Computed values

HgZnS2 in I-42d was studied in hybrid DFT (HSE06), where its high-frequency dielectric constant equals 6.34, its real part of the refractive index equals 2.52, its birefringence equals 0.035, its normal-incidence reflectance below the band gap equals 0.186 and its electronic dipole polarizability equals 13.8 Å³ per formula unit.
Within hybrid DFT (HSE06), NaLuP2S6 in P-1 is found to have a high-frequency dielectric constant of 4.75, a real part of the refractive index of 2.18, a birefringence of 0.198, a normal-incidence reflectance below the band gap of 0.137 and an electronic dipole polarizability of 29.5 Å³ per formula unit.
Fe(SO4)F in C2/c was studied in r²SCAN+U and HSE06, where its high-frequency dielectric constant equals 3.14, its lattice contribution to the permittivity ε_latt equals 6.33, its real part of the refractive index equals 1.77, its birefringence equals 0.096, its normal-incidence reflectance below the band gap equals 0.078 and its electronic dipole polarizability equals 8.25 Å³ per formula unit.
AgBi4F13 in I-4 was studied in hybrid DFT (HSE06), where its high-frequency dielectric constant equals 3.13, its real part of the refractive index equals 1.77, its birefringence equals 0.001, its normal-incidence reflectance below the band gap equals 0.077 and its electronic dipole polarizability equals 24.8 Å³ per formula unit.
Experiment gives Al2O3 (R-3c) an electronic permittivity of 3.1 (single crystal, 300 K). Experiment gives Al2O3 (corundum, R-3c) a size of the birefringence of 0.008 (single crystal, visible). Experiment gives Al2O3 (phase not stated) a refractive index of 1.76 (at 500 nm, bulk). bixbyite alumina in Ia-3 was studied in hybrid DFT (HSE06), where its high-frequency dielectric constant equals 3.01, its real part of the refractive index equals 1.74, its birefringence equals 0.000, its normal-incidence reflectance below the band gap equals 0.072 and its electronic dipole polarizability equals 4.20 Å³ per formula unit.
Within r²SCAN and r²SCAN+rVV10, SrLaAuTeSe2 in Cmcm is found to have a high-frequency dielectric constant of 7.27, a lattice contribution to the permittivity ε_latt of 8.26, a real part of the refractive index of 2.70, a birefringence of 0.230, a normal-incidence reflectance below the band gap of 0.211 and an electronic dipole polarizability of 28.4 Å³ per formula unit.
Within r²SCAN+U and HSE06, Na3CoO3 in P-1 is found to have a high-frequency dielectric constant of 3.00, a lattice contribution to the permittivity ε_latt of 4.15, a real part of the refractive index of 1.73, a birefringence of 0.199, a normal-incidence reflectance below the band gap of 0.072 and an electronic dipole polarizability of 9.08 Å³ per formula unit.
Within r²SCAN+U and HSE06, Sr2FeAsO6 in Fm-3m is found to have a high-frequency dielectric constant of 4.53, a lattice contribution to the permittivity ε_latt of 23.9, a real part of the refractive index of 2.13, a birefringence of 0.000, a normal-incidence reflectance below the band gap of 0.130 and an electronic dipole polarizability of 14.7 Å³ per formula unit.
Within hybrid DFT (HSE06), Ca7GeN6 in Pbcn is found to have a high-frequency dielectric constant of 5.21, a real part of the refractive index of 2.28, a birefringence of 0.024, a normal-incidence reflectance below the band gap of 0.153 and an electronic dipole polarizability of 30.4 Å³ per formula unit.
Ba4Mn3HfO12 in R-3m was studied in hybrid DFT (HSE06), where its high-frequency dielectric constant equals 4.84, its real part of the refractive index equals 2.20, its birefringence equals 0.210, its normal-incidence reflectance below the band gap equals 0.141 and its electronic dipole polarizability equals 35.8 Å³ per formula unit.
gallium dichloride in Pnna was studied in r²SCAN and r²SCAN+rVV10, where its high-frequency dielectric constant equals 3.45, its lattice contribution to the permittivity ε_latt equals 14.3, its real part of the refractive index equals 1.86, its birefringence equals 0.081, its normal-incidence reflectance below the band gap equals 0.090 and its electronic dipole polarizability equals 8.45 Å³ per formula unit.
Within DFT (r2SCAN), BaSn4(PO4)6 in R-3 is found to have a high-frequency dielectric constant of 2.77, a lattice contribution to the permittivity ε_latt of 4.32, a real part of the refractive index of 1.67, a birefringence of 0.024, a normal-incidence reflectance below the band gap of 0.062 and an electronic dipole polarizability of 42.1 Å³ per formula unit.
MgPdO3 in R3c was studied in DFT (r2SCAN), where its high-frequency dielectric constant equals 10.7, its lattice contribution to the permittivity ε_latt equals 3.79, its real part of the refractive index equals 3.28, its birefringence equals 0.201, its normal-incidence reflectance below the band gap equals 0.283 and its electronic dipole polarizability equals 9.44 Å³ per formula unit.
Within hybrid DFT (HSE06), Ag2CuPS4 in I-4 is found to have a high-frequency dielectric constant of 6.35, a real part of the refractive index of 2.52, a birefringence of 0.040, a normal-incidence reflectance below the band gap of 0.186 and an electronic dipole polarizability of 24.4 Å³ per formula unit.
Within hybrid DFT (HSE06), GdCuOSe in P4/nmm is found to have a high-frequency dielectric constant of 6.59, a real part of the refractive index of 2.57, a birefringence of 0.172, a normal-incidence reflectance below the band gap of 0.193 and an electronic dipole polarizability of 10.4 Å³ per formula unit.
La3Zn3SbSi2O14 in P321 was studied in DFT (r2SCAN) (remark: has imaginary modes), where its high-frequency dielectric constant equals 3.58, its real part of the refractive index equals 1.89, its birefringence equals 0.009, its normal-incidence reflectance below the band gap equals 0.095, its electronic dipole polarizability equals 33.8 Å³ per formula unit and its highest polar longitudinal optical phonon frequency equals 984 cm-1.